formula  space group  theory  average partial charge on zinc by Bader partitioning [e]  average partial charge on gallium by Bader partitioning [e]
trigonal Ga₂Zn₇  P3̄1m, no. 162  r2SCAN meta-GGA  0.02  -0.08